Computed values

When Sc3ZrRh4 in R-3m is calculated with r²SCAN, the Im ε_inter at ħω = 0.5 eV is 56, the Im ε_inter at ħω = 0.75 eV is 31, the Im ε_inter at ħω = 1 eV is 25, the Im ε_inter at ħω = 1.25 eV is 20, the Im ε_inter at ħω = 1.5 eV is 16 and the Im ε_inter at ħω = 2 eV is 11.

We ran r²SCAN on Ti2PdN in R3m and found that its Im ε_inter at ħω = 0.5 eV is 65, its Im ε_inter at ħω = 0.75 eV is 54, its Im ε_inter at ħω = 1 eV is 49, its Im ε_inter at ħω = 1.25 eV is 36, its Im ε_inter at ħω = 1.5 eV is 20 and its Im ε_inter at ħω = 2 eV is 23.

When Pd5Cu2In in I4/mmm is calculated with r²SCAN, the Im ε_inter at ħω = 3 eV is 9.9 and the Im ε_inter at ħω = 5 eV is 5.5.

We ran r²SCAN on CaMg3Cu8 in R3m and found that its Im ε_inter at ħω = 0.5 eV is 156, its Im ε_inter at ħω = 0.75 eV is 55, its Im ε_inter at ħω = 1 eV is 25, its Im ε_inter at ħω = 1.25 eV is 16, its Im ε_inter at ħω = 1.5 eV is 13 and its Im ε_inter at ħω = 2 eV is 8.9.

When BaIn6Ge2 in P4/mmm is calculated with r²SCAN, the Im ε_inter at ħω = 3 eV is 12 and the Im ε_inter at ħω = 5 eV is 2.6.

We ran r²SCAN on MnRhIr2 in I4/mmm and found that its Im ε_inter at ħω = 0.5 eV is 122, its Im ε_inter at ħω = 0.75 eV is 72, its Im ε_inter at ħω = 1 eV is 65, its Im ε_inter at ħω = 1.25 eV is 49, its Im ε_inter at ħω = 1.5 eV is 48 and its Im ε_inter at ħω = 2 eV is 35.

When Nb6GaSn in Amm2 is calculated with r²SCAN, the Im ε_inter at ħω = 0.5 eV is 60, the Im ε_inter at ħω = 0.75 eV is 67, the Im ε_inter at ħω = 1 eV is 56, the Im ε_inter at ħω = 1.25 eV is 38, the Im ε_inter at ħω = 1.5 eV is 37 and the Im ε_inter at ħω = 2 eV is 25.

When Ba3CdTe2O9 in P-3m1 is calculated with r²SCAN, the Im ε_inter at ħω = 3 eV is 0.79 and the Im ε_inter at ħω = 5 eV is 1.4.

We ran r²SCAN on Ti2PtAuAl2 in P-6m2 and found that its Im ε_inter at ħω = 3 eV is 10 and its Im ε_inter at ħω = 5 eV is 11.

We ran r2SCAN+rVV10 on Nb2NiS5 in Cmcm and found that its Im ε_inter at ħω = 0.5 eV is 10, its Im ε_inter at ħω = 0.75 eV is 8.8, its Im ε_inter at ħω = 1 eV is 7.5, its Im ε_inter at ħω = 1.25 eV is 7.7, its Im ε_inter at ħω = 1.5 eV is 10 and its Im ε_inter at ħω = 2 eV is 17.

When Mn7GeN2 in P4/mmm is calculated with r²SCAN, the Im ε_inter at ħω = 0.5 eV is 48, the Im ε_inter at ħω = 0.75 eV is 35, the Im ε_inter at ħω = 1 eV is 24, the Im ε_inter at ħω = 1.25 eV is 21, the Im ε_inter at ħω = 1.5 eV is 19 and the Im ε_inter at ħω = 2 eV is 17.

We ran r²SCAN on LaPdSn3 in I4mm and found that its Im ε_inter at ħω = 3 eV is 16 and its Im ε_inter at ħω = 5 eV is 7.5.